compound, system, method, remark, result
bare alpha-Al2O3 (0001), "surface Al atom (bonded to 5 O; 1.7 Å below the adsorbate-free surface's top heavy atom) beside the adsorbed product of the step WF5* → WF4* + F* (earlier: WF6 dissociates at its bond to F), coverage = 0.73/nm2", PBEsol ΔSCF on r2SCAN+rVV10 geometries, "its lab check passed, but had no case like this; the product may have lower forms", Al 2p3/2 core-level shift with respect to the substrate line 0.84 eV
hydroxylated m-HfO2(-111) with terminal and bridging OH coverages of 2.3 and 2.3 nm⁻², "Al atom (bonded to 3 N, and to O of the surface) of intact adsorbed Al(NMe2)3, coverage = 0.76/nm2", r2SCAN ΔSCF on r2SCAN+rVV10 geometries, not checked against measurements, core-level Al 2p3/2 binding-energy shift (relative to Al bonded to 3 N in gaseous Al(NMe2)3) -0.34 eV; initial-state part of the Al 2p3/2 shift (relative to Al bonded to 3 N in gaseous Al(NMe2)3) 0.71 eV; final-state (screening) part of the Al 2p3/2 shift (relative to Al bonded to 3 N in gaseous Al(NMe2)3) -1.05 eV
F-covered AlN(0001) (3 F per 4 topmost Al), "surface Al atom (bonded to 3 N and F; 1.8 Å below the adsorbate-free surface's top heavy atom) beside intact adsorbed HCl, coverage = 1.00/nm2", PBEsol ΔSCF on r2SCAN+rVV10 geometries, "its lab check passed, but had no case like this; the slab has an unscreened polarization field; the slab's own field lowers the top's lines by roughly 0.55 eV against the substrate's; at best metastable, as a reacted form is lower; a bond of the surface opens", Al 2p3/2 core-level shift with respect to the substrate line 1.04 eV